Computed values

AlB₃O₆ (#44) / HSE06 / computed lowest direct bandgap 6.73 eV
β-CsCoO₂ / r²SCAN+U / computed lowest direct bandgap 1.82 eV
BaSnF₆ (#148) / HSE06 / computed lowest direct bandgap 7.92 eV
Li₁₈Ge₄O₁₇ (#82) / HSE06 / computed lowest direct bandgap 6.05 eV